Computed values

CoCp(CO)2 adsorbed on α-cristobalite SiO2(101) with 2.4 OSiMe3 and 2.4 OH per nm² (undissociated, 0.61 molecules/nm²) was studied in r²SCAN+rVV10 (remark: not checked against measurements; one of several forms of this termination), where its ΔE_ads (negative means binding) equals -0.59 eV.